r2SCAN with HSE06 band edges gives Er on Mg's site in MgZn7Se8 (F-43m) (an ordered alloy, in the growth that favours it most, with chemical potentials relative to the elements of -2.82 eV for Er and -1.24 eV for Mg) (remark: the guest's 4f shell is frozen; not checked against measurements) a formation energy with Fermi level at valence band top (charge +1) of -0.39 eV, a formation energy with Fermi level at valence band top (charge -1) of 5.22 eV and a formation energy with Fermi level in mid gap of 0.86 eV.
r2SCAN with HSE06 band edges predicts that magnesium at the zinc position in S3 Se1 Zn4 (P4̄3m, no. 215) (alloy with ordered site occupancies, growth conditions best suited to forming the defect, μ_Mg − μ_Mg(elemental) = -1.39 eV, μ_Zn − μ_Zn(elemental) = 0 eV) (remark: not checked against measurements) has a formation energy with Fermi level at valence band top (charge 0) of 0.19 eV and a formation energy with Fermi level in mid gap of 0.19 eV.
r2SCAN+rVV10 with HSE06 band edges + a polaron self-interaction correction predicts that Sc on Mg's site in Mg3CdTe4 (P-43m) (an ordered alloy, in the growth that favours it most, with chemical potentials relative to the elements of -2.06 eV for Sc and -1.02 eV for Mg) (remark: not checked against measurements) has a formation energy with Fermi level at valence band top (charge 0) of 1.27 eV.
r2SCAN with HSE06 band edges predicts that palladium at the barium position in rhombohedral BaTiO₃ (R3m, no. 160) (under the most favourable growth conditions for the dopant, Δμ_Pd = -0.08 eV and Δμ_Ba = -5.79 eV relative to the elemental phases) (remark: not checked against measurements) has a formation energy with Fermi level at valence band top (charge +2) of -0.65 eV, a formation energy with Fermi level at valence band top (charge +1) of 0.56 eV, a formation energy with Fermi level at valence band top (charge 0) of 1.94 eV, a formation energy with Fermi level at valence band top (charge -1) of 4.64 eV, a formation energy with Fermi level at valence band top (charge -2) of 7.82 eV and a formation energy with Fermi level in mid gap of 1.94 eV.
r2SCAN with HSE06 band edges gives Br on N's site in GaAl7N8 (Cm) (an ordered alloy, on the 4b site with 3 Al + 1 Ga neighbours at a mean 1.90 Å, in the growth that favours it most, with chemical potentials relative to the elements of -1.31 eV for Br and -1.3 eV for N) (remark: a lower state may be missing; not converged with the cell's size; not checked against measurements) a formation energy with Fermi level at valence band top (charge +2) of -0.26 eV, a formation energy with Fermi level at valence band top (charge 0) of 8.62 eV and a formation energy with Fermi level in mid gap of 4.97 eV.
r2SCAN with HSE06 band edges predicts that Se on O's site in cubic SrTiO3 (Pm-3m) (in the growth that favours it most, with chemical potentials relative to the elements of 0 eV for Se and -2.54 eV for O) (remark: not checked against measurements) has a formation energy with Fermi level at valence band top (charge +4) of -2.23 eV, a formation energy with Fermi level at valence band top (charge +3) of -0.47 eV, a formation energy with Fermi level at valence band top (charge +2) of 0.44 eV, a formation energy with Fermi level at valence band top (charge +1) of 2.32 eV, a formation energy with Fermi level at valence band top (charge 0) of 3.52 eV and a formation energy with Fermi level in mid gap of 3.52 eV.
r2SCAN+rVV10 with HSE06 band edges gives platinum at the zinc position in Mg1 Se2 Zn1 (P4̄m2, no. 115) (alloy with ordered site occupancies, growth conditions best suited to forming the defect, μ_Pt − μ_Pt(elemental) = -0.2 eV, μ_Zn − μ_Zn(elemental) = -1.09 eV) (remark: not checked against measurements) a formation energy with Fermi level at valence band top (charge +2) of 1.34 eV, a formation energy with Fermi level at valence band top (charge +1) of 1.37 eV, a formation energy with Fermi level at valence band top (charge 0) of 2.17 eV, a formation energy with Fermi level at valence band top (charge -1) of 3.96 eV, a formation energy with Fermi level at valence band top (charge -2) of 6.39 eV and a formation energy with Fermi level in mid gap of 2.17 eV.
HSE gives boron at the oxygen position in wurtzite ZnO (P6₃mc, no. 186) (using elemental reference phases for the atomic chemical potentials) (remark: an unsure finite-size correction; not checked against measurements) a formation energy with Fermi level at valence band top (charge +5) of -2.62 eV.
HSE predicts that selenium at the oxygen position in wurtzite BeO (P6₃mc, no. 186) (using elemental reference phases for the atomic chemical potentials) (remark: not checked against measurements) has a formation energy with Fermi level at valence band top (charge -2) of 26.05 eV.
r2SCAN with HSE06 band edges + a polaron self-interaction correction gives beryllium at the magnesium position in MgAl₂O₄ spinel (under the most favourable growth conditions for the dopant, Δμ_Be = -0.36 eV and Δμ_Mg = -0.42 eV relative to the elemental phases) (remark: not checked against measurements) a formation energy with Fermi level at valence band top (charge +1) of -0.49 eV.